Simulation summary

1. rhombohedral Sc8Ti7N14 (space group R-3m): r2SCAN K0 235 GPa